rev-vdW-DF2 predicts that Zn(C₂H₅)Cl(a) → ZnCl(a) + C₂H₅(a) on the iridium (111) surface has a dTS(Zn-C), breaking bond of 2.09 Å, a magnitude of the imaginary vibrational wavenumber at the saddle point, slab kept rigid of 122 cm⁻¹, a net Bader charge of the adsorbate at the transition state of 0.09 e and a zero-point energy correction to the forward activation energy of -0.03 eV.